Computed values

hybrid DFT (HSE06) gives In2LiPd (Fm-3m) (remark: without LO-TO splitting) a highest zone-center phonon of 317 cm⁻¹. DFT (PBEsol) gives Zr3CuAl3Si2 (P-62m) (remark: without LO-TO splitting) a highest zone-center phonon of 369 cm⁻¹. PET-OMAD-S (machine-learned potential) predicts that γ-AlTi (+1.2% shear, axes [001] and [110]) (remark: without LO-TO splitting) has a highest zone-center phonon of 307 cm⁻¹. rVV10 gives F8Ge2Ti (C2/m) (remark: without LO-TO splitting) a highest zone-center phonon of 576 cm⁻¹.